- clean Pt(111), reaction RuCpEt(CO)2 → Ru(C5H5)Et(CO)* + CO* (RuCpEt(CO)2 = dicarbonyl(cyclopentadienyl)(ethyl)ruthenium), 1.07 nm² periodic slab model: r2SCAN+rVV10 (remark: its electronic state is in doubt) atoms-in-molecules (AIM) charge of the reacting Pt atom at the transition state 0.07 e, atoms-in-molecules (AIM) charge of the reacting Ru atom at the transition state 0.76 e, atoms-in-molecules (AIM) charge of the reacting C atom at the transition state 1.02 e